formula; system; theory; remark; result
a-In-Zn-O (cation ratio In:Zn = 1:1); O atom (bonded to 3 In and 1 Zn at 1.92 to 2.26 Å), no defects, quench #4; r²SCAN; "such values missed their lab check; a learned potential made the glass; the sign means little, as η is near 1"; "quadrupole coupling C_Q of ¹⁷O -1.72 MHz; field-gradient asymmetry η 0.91"
amorphous In2O3; "O atom (bonded to 3 In; 3.13 Å from the defect) at interstitial H (charge -1; as a hydroxyl; nearest metals In at 2.9 Å, In at 2.9 Å, In at 2.9 Å, In at 3.0 Å and In at 3.0 Å)"; r²SCAN; "such values missed their lab check; a learned potential made the glass; it may ionize in a larger cell; metals trap two of the electrons, and in HSE06 such forms are almost never as stable as charge +1; includes a lasting rearrangement of the glass"; "quadrupole coupling C_Q of ¹⁷O 5.46 MHz; field-gradient asymmetry η 0.72"
a-In-Zn-O (cation ratio In:Zn = 1:3); "O atom (bonded to 2 In and 2 Zn; 2.90 Å from the defect) at an O vacancy holding one H (charge -1; as H on metal; the missing O was bonded to 1 In and 3 Zn; nearest metals Zn at 1.9 Å, Zn at 2.0 Å, Zn at 2.1 Å, In at 2.1 Å and Zn at 3.0 Å)"; LAK on r²SCAN geometries; "such values missed their lab check; a learned potential made the glass; it may ionize in a larger cell; metals trap two of the electrons, and in HSE06 such forms are almost never as stable as charge +1"; quadrupole coupling C_Q of ¹⁷O -2.46 MHz
InGaZnO4 (amorphous, quench rate = 270 K/ps); "O atom (bonded to 2 In and 1 Zn; 2.99 Å from the defect) at an O vacancy holding one H (charge -1; as H on metal; the missing O was bonded to 1 In, 1 Ga and 2 Zn; nearest metals Ga at 1.9 Å, In at 2.2 Å, Zn at 2.2 Å, Zn at 2.7 Å and Zn at 3.6 Å)"; LAK on r²SCAN geometries; "such values missed their lab check; a learned potential made the glass; it may ionize in a larger cell; metals trap two of the electrons, and in HSE06 such forms are almost never as stable as charge +1"; quadrupole coupling C_Q of ¹⁷O 5.04 MHz
a-In–Ga–Zn–O with cation ratio In:Ga:Zn = 1:1:2; "O atom (bonded to 2 In and 2 Zn; 3.87 Å from the defect) at an O vacancy (charge 0; the missing O was bonded to 2 In and 2 Zn; nearest metals Zn at 1.7 Å, In at 2.0 Å, In at 2.1 Å, Zn at 2.4 Å and In at 3.2 Å)"; HSE06 on r²SCAN geometries; "such values missed their lab check; a learned potential made the glass; the sign means little, as η is near 1"; quadrupole coupling C_Q of ¹⁷O -2.93 MHz
amorphous Ga2O3; "O atom (neighbours Ga at 1.82 Å (which has 5 O), Ga at 1.84 Å (4 O), Ga at 1.89 Å (4 O); 3.07 Å from the defect) at an O vacancy (charge +2; the missing O was bonded to 3 Ga; nearest metals Ga at 2.2 Å, Ga at 2.4 Å, Ga at 2.7 Å, Ga at 3.4 Å and Ga at 3.5 Å)"; LAK on r²SCAN geometries; "such values missed their lab check; a learned potential made the glass"; "quadrupole coupling C_Q of ¹⁷O 4.54 MHz; field-gradient asymmetry η 0.64"
a-In–Ga–Zn–O with cation ratio In:Ga:Zn = 1:3:2; "O atom (bonded to 1 In and 2 Ga; 3.45 Å from the defect) at an O vacancy (charge +2; the missing O was bonded to 2 In, 1 Ga and 1 Zn; nearest metals Ga at 2.1 Å, In at 2.3 Å, Zn at 2.5 Å, In at 2.7 Å and Ga at 3.6 Å)"; LAK on r²SCAN geometries; "such values missed their lab check; a learned potential made the glass; includes a lasting rearrangement of the glass"; quadrupole coupling C_Q of ¹⁷O 4.66 MHz
amorphous In-Ga-Zn oxide (In:Ga:Zn = 2:1:1); "O atom (bonded to 1 In and 3 Zn; 3.39 Å from the defect) at interstitial H (charge +1; as a hydroxyl; nearest metals Ga at 2.5 Å, Zn at 2.6 Å, In at 2.7 Å, Zn at 2.8 Å and In at 3.0 Å)"; r²SCAN; "such values missed their lab check; a learned potential made the glass; includes a lasting rearrangement of the glass"; "quadrupole coupling C_Q of ¹⁷O 0.91 MHz; field-gradient asymmetry η 0.73"
a-In–Ga–Zn–O with cation ratio In:Ga:Zn = 3:1:2; O atom (bonded to 1 In, 1 Ga and 2 Zn at 1.90 to 2.15 Å), no defects, quench #6; HSE06 on r²SCAN geometries; "such values missed their lab check; a learned potential made the glass"; quadrupole coupling C_Q of ¹⁷O -2.34 MHz
a-In–Ga–Zn–O with cation ratio In:Ga:Zn = 2:1:2; "O atom (bonded to 3 In and 1 Zn; 3.92 Å from the defect) at interstitial H (charge -1; as H on metal; nearest metals In at 1.8 Å, In at 2.0 Å, In at 3.0 Å, Ga at 3.0 Å and Zn at 3.2 Å)"; LAK on r²SCAN geometries; "such values missed their lab check; a learned potential made the glass; usually not the lowest form at this charge"; quadrupole coupling C_Q of ¹⁷O 3.50 MHz
a-In–Ga–Zn–O with cation ratio In:Ga:Zn = 5:1:6; "O atom (bonded to 4 In; 3.10 Å from the defect) at an O vacancy holding two H (charge +2; as one H on metal and a hydroxyl; the missing O was bonded to 3 In; nearest metals In at 2.0 Å, In at 2.3 Å, In at 2.6 Å, In at 2.9 Å and In at 3.3 Å)"; LAK on r²SCAN geometries; "such values missed their lab check; a learned potential made the glass"; quadrupole coupling C_Q of ¹⁷O 1.34 MHz
a-In–Ga–Zn–O with cation ratio In:Ga:Zn = 4:2:3; "O atom (bonded to 3 In and 1 Zn; 3.11 Å from the defect) at an O vacancy holding one H (charge -1; as H on metal; the missing O was bonded to 3 In and 1 Zn; nearest metals In at 1.9 Å, In at 2.2 Å, In at 2.2 Å, In at 2.4 Å and Zn at 2.9 Å)"; LAK on r²SCAN geometries; "such values missed their lab check; a learned potential made the glass; it may ionize in a larger cell; metals trap two of the electrons, and in HSE06 such forms are almost never as stable as charge +1"; quadrupole coupling C_Q of ¹⁷O 2.19 MHz